Relaxed structures from a DFT study of the etch step (*N)SiF3 + HF(g) + H2O(g) → *NH + H2O(g) + SiF4(g) (HF breaking the last Si-N back bond, with H2O as the proton's relay; once the site has reacted with 2 HF) on β-Si3N4(0001) with 6.0 F and 6.0 NH per nm²

They can include metastable forms, forms that only their symmetry keeps from distorting, and reference structures, such as a clean host or a free molecule. Many lattices were held, and may come from another functional. Learned potentials proposed many of the starting structures, and made any amorphous part.

A slab (12 F, 32 H, 60 N, 1 O and 45 Si atoms), relaxed in r2SCAN+rVV10 with the first 60 atoms held:
150
Lattice="13.1581 0 0 -6.5791 11.3953 0 0 0 25" pbc="T T F"
H 10.91 0.98 6
H 6.86 1.36 6
H 1.97 1.46 6
H 4.33 4.77 6
H 0.28 5.16 6
H 8.55 5.26 6
H -2.25 8.57 6
H 6.86 8.96 6
H 1.97 9.06 6
H 4.55 1.87 6.36
H -0.66 2.73 6.36
H 9.27 3 6.36
H -2.03 5.66 6.36
H 5.92 6.52 6.36
H 2.69 6.8 6.36
H 4.55 9.46 6.36
H -0.66 10.32 6.36
H -3.89 10.6 6.36
N 8.77 0 7.2
Si 10.49 0.21 7.2
Si 7.73 1.38 7.2
Si 1.52 2.21 7.2
N -0.2 2.39 7.2
N 4.61 2.43 7.2
N 8.75 2.78 7.2
N 2.19 3.8 7.2
Si 3.91 4.01 7.2
Si 1.15 5.18 7.2
Si 8.1 6.01 7.2
N -1.97 6.22 7.2
N 6.38 6.19 7.2
N 2.17 6.58 7.2
N 8.768 7.6 7.2
Si -2.67 7.81 7.2
Si 7.73 8.98 7.2
Si 1.52 9.8 7.2
N -0.2 9.99 7.2
N 4.61 10.02 7.2
N -4.41 10.38 7.2
N 4.39 0 8.65
N 10.98 1.02 8.65
N 1.97 1.37 8.65
N 6.78 1.41 8.65
Si 5.06 1.59 8.65
Si -1.15 2.42 8.65
Si 9.25 3.59 8.65
N -2.19 3.8 8.65
N 4.41 4.82 8.65
N 0.2 5.2 8.65
N 8.55 5.17 8.65
Si -1.52 5.39 8.65
Si 5.43 6.22 8.65
Si 2.67 7.38 8.65
N 4.39 7.6 8.65
N -2.17 8.62 8.65
N 1.97 8.97 8.65
N 6.78 9 8.65
Si 5.06 9.19 8.65
Si -1.15 10.02 8.65
Si -3.91 11.18 8.65
N 8.77 0.003 10.103
Si 10.486 0.203 10.09
Si 7.739 1.39 10.092
Si 1.5 2.208 10.097
N -0.225 2.395 10.103
N 4.635 2.421 10.106
N 8.757 2.798 10.107
N 2.198 3.795 10.149
Si 3.913 3.998 10.101
Si 1.161 5.178 10.105
Si 8.091 6.006 10.093
N -1.935 6.219 10.112
N 6.362 6.181 10.102
N 2.171 6.592 10.099
N -4.381 7.59 10.106
Si -2.663 7.798 10.094
Si 7.744 8.976 10.09
Si 1.511 9.812 10.089
N -0.215 9.982 10.104
N 4.622 10.016 10.102
N -4.388 10.371 10.099
N 10.95 1.025 11.535
N 2.014 1.342 11.457
N 6.796 1.371 11.538
N 8.572 5.198 11.539
N -2.207 8.627 11.536
N 1.998 8.999 11.533
N 6.8 8.976 11.538
Si 5.076 1.583 11.569
Si -1.169 2.415 11.569
Si 9.25 3.608 11.571
N 4.363 4.834 11.552
N 0.244 5.151 11.569
Si -1.481 5.389 11.581
Si 5.42 6.217 11.564
Si 2.667 7.404 11.556
Si 5.083 9.187 11.56
Si -1.154 9.997 11.571
Si -3.898 11.179 11.566
N -2.189 3.811 11.666
N 4.386 7.602 11.653
N -2.177 11.385 11.682
H 2.113 1.938 12.271
N 4.616 2.497 12.944
N 8.7 2.743 12.945
N 6.452 6.207 12.924
N -1.971 6.302 12.942
N 2.128 6.553 12.931
N -0.138 9.935 12.949
N 4.616 10.091 12.937
Si 10.464 0.222 12.977
Si 7.734 1.354 12.977
N -0.218 2.393 12.992
Si 3.973 4.059 13.031
Si 1.164 5.164 13.036
Si 8.131 6.03 12.976
Si -2.686 7.831 12.982
Si 7.737 8.955 12.982
Si 1.543 9.818 12.971
N -4.464 10.348 12.956
N -4.376 7.607 13.139
N 2.193 11.393 13.127
H 0.235 1.505 13.179
N 2.292 3.915 13.49
H 2.711 6.708 13.747
H 4.761 2.007 13.821
H -0.763 2.644 13.81
H 9.119 3.045 13.818
H -1.897 5.799 13.819
H 5.98 6.47 13.782
H 4.693 9.563 13.799
H -0.606 10.177 13.814
H -3.997 10.618 13.814
F 4.608 4.876 14.244
F 0.117 5.198 14.232
F 10.919 1.005 14.291
F 6.779 1.331 14.258
F 8.606 5.203 14.256
F -2.223 8.671 14.259
F 6.779 8.937 14.267
F 2.028 9.019 14.28
F 2.014 1.386 14.484
Si 2.08 2.933 14.859
O 4.084 7.662 15.443
H 3.422 8.365 15.365
F 0.817 3.194 15.747
F 3.365 2.977 15.775
H 3.152 6.358 15.893
F 2.422 5.755 15.974
H 4.759 7.978 16.053

A slab (12 F, 32 H, 60 N, 1 O and 45 Si atoms), relaxed in r2SCAN+rVV10 with the first 60 atoms held:
150
Lattice="13.1581 0 0 -6.5791 11.3953 0 0 0 25" pbc="T T F"
H 10.91 0.98 6
H 6.86 1.36 6
H 1.97 1.46 6
H 4.33 4.77 6
H 0.28 5.16 6
H 8.55 5.26 6
H -2.25 8.57 6
H 6.86 8.96 6
H 1.97 9.06 6
H 4.55 1.87 6.36
H -0.66 2.73 6.36
H 9.27 3 6.36
H -2.03 5.66 6.36
H 5.92 6.52 6.36
H 2.69 6.8 6.36
H 4.55 9.46 6.36
H -0.66 10.32 6.36
H -3.89 10.6 6.36
N 8.77 0 7.2
Si 10.49 0.21 7.2
Si 7.73 1.38 7.2
Si 1.52 2.21 7.2
N -0.2 2.39 7.2
N 4.61 2.43 7.2
N 8.75 2.78 7.2
N 2.19 3.8 7.2
Si 3.91 4.01 7.2
Si 1.15 5.18 7.2
Si 8.1 6.01 7.2
N -1.97 6.22 7.2
N 6.38 6.19 7.2
N 2.17 6.58 7.2
N 8.768 7.6 7.2
Si -2.67 7.81 7.2
Si 7.73 8.98 7.2
Si 1.52 9.8 7.2
N -0.2 9.99 7.2
N 4.61 10.02 7.2
N -4.41 10.38 7.2
N 4.39 0 8.65
N 10.98 1.02 8.65
N 1.97 1.37 8.65
N 6.78 1.41 8.65
Si 5.06 1.59 8.65
Si -1.15 2.42 8.65
Si 9.25 3.59 8.65
N -2.19 3.8 8.65
N 4.41 4.82 8.65
N 0.2 5.2 8.65
N 8.55 5.17 8.65
Si -1.52 5.39 8.65
Si 5.43 6.22 8.65
Si 2.67 7.38 8.65
N 4.39 7.6 8.65
N -2.17 8.62 8.65
N 1.97 8.97 8.65
N 6.78 9 8.65
Si 5.06 9.19 8.65
Si -1.15 10.02 8.65
Si -3.91 11.18 8.65
N 8.77 0.004 10.102
Si 10.486 0.203 10.09
Si 7.739 1.39 10.092
Si 1.5 2.208 10.097
N -0.225 2.394 10.103
N 4.636 2.421 10.106
N 8.756 2.798 10.107
N 2.198 3.795 10.148
Si 3.913 3.998 10.102
Si 1.161 5.178 10.105
Si 8.091 6.006 10.094
N -1.935 6.219 10.111
N 6.362 6.181 10.102
N 2.171 6.592 10.099
N -4.381 7.59 10.105
Si -2.663 7.798 10.094
Si 7.744 8.976 10.09
Si 1.511 9.812 10.089
N -0.215 9.982 10.104
N 4.622 10.016 10.102
N -4.388 10.371 10.099
N 10.949 1.024 11.535
N 2.015 1.342 11.456
N 6.796 1.372 11.538
N 8.572 5.198 11.539
N -2.206 8.627 11.536
N 1.999 9 11.533
N 6.8 8.976 11.538
Si 5.076 1.583 11.569
Si -1.169 2.415 11.57
Si 9.25 3.608 11.572
N 4.362 4.834 11.552
N 0.243 5.149 11.568
Si -1.481 5.389 11.581
Si 5.42 6.217 11.564
Si 2.667 7.405 11.556
Si 5.083 9.187 11.56
Si -1.153 9.997 11.572
Si -3.897 11.179 11.566
N -2.189 3.81 11.666
N 4.386 7.602 11.653
N -2.176 11.385 11.683
H 2.114 1.938 12.271
N 4.614 2.497 12.944
N 8.701 2.743 12.945
N 6.451 6.207 12.925
N -1.972 6.301 12.942
N 2.124 6.556 12.929
N -0.137 9.934 12.949
N 4.617 10.091 12.937
Si 10.464 0.221 12.977
Si 7.734 1.354 12.977
N -0.218 2.389 12.992
Si 3.971 4.06 13.031
Si 1.163 5.165 13.034
Si 8.131 6.03 12.977
Si -2.686 7.831 12.982
Si 7.737 8.955 12.982
Si 1.545 9.817 12.971
N -4.464 10.349 12.956
N -4.376 7.606 13.138
N 2.193 11.392 13.126
H 0.236 1.5 13.175
N 2.289 3.916 13.488
H 4.756 2.006 13.82
H -0.762 2.637 13.811
H 9.115 3.047 13.819
H -1.898 5.799 13.819
H 5.979 6.468 13.783
H 2.693 6.72 13.753
H 4.696 9.563 13.799
H -0.605 10.174 13.815
H -3.994 10.616 13.814
F 4.604 4.876 14.245
F 0.115 5.199 14.23
F 10.919 1.004 14.291
F 6.778 1.331 14.257
F 8.607 5.202 14.256
F -2.223 8.672 14.258
F 6.781 8.939 14.268
F 2.032 9.018 14.278
F 2.025 1.385 14.482
Si 2.071 2.933 14.856
H 3.445 8.389 15.389
O 4.108 7.685 15.457
F 0.798 3.184 15.731
F 3.344 2.995 15.787
H 3.161 6.38 15.894
F 2.416 5.795 15.956
H 4.792 8.002 16.056
